First-principles data

Calculations on a promethium-for-bismuth substitution in Bi3GaS6 (Cmc21) (8b (0.19 0.4 0.07), allowed μ_i giving the lowest defect E_form) with r2SCAN+rVV10 with HSE06 band edges (remark: further charges may be stable; Its formation energy is below zero at every Fermi level, so either the crystal takes up this defect in bulk, or a competing phase that would limit it isn't listed) yield a formation energy in the +4 charge state with the Fermi level at the valence band maximum of -1.50 eV, a formation energy in the +3 charge state with the Fermi level at the valence band maximum of -1.97 eV, a formation energy in the +2 charge state with the Fermi level at the valence band maximum of -1.60 eV and a formation energy in the 0 charge state with the Fermi level at the valence band maximum of -0.16 eV.

Calculations on a silicon-for-aluminum substitution in ordered Ga0.25Al0.75N (Cm) (Wyckoff site 2a, (x, y, z) = (0.5, 0, 0.5), atomic chemical potentials minimizing the defect formation energy) with r2SCAN with HSE06 band edges yield a formation energy in the +1 charge state with the Fermi level at the valence band maximum of -2.62 eV and a formation energy in the 0 charge state with the Fermi level at the valence band maximum of 2.21 eV.

With r²SCAN, we obtain for the V2GeC (10-11) surface (P63/mmc) (terminated by Ge over V and C) a work function φ of 4.0 eV.

With r²SCAN, we obtain for the double perovskite Ba2TmNbO6 (110) surface (terminated by 2 O over Ba2TmNbO2) (remark: 4f levels left out) an offset of occupied surface levels above the VB edge of 0.43 eV and an average surface stress (f_xx + f_yy)/2 (positive in tension) of -0.1 N/m.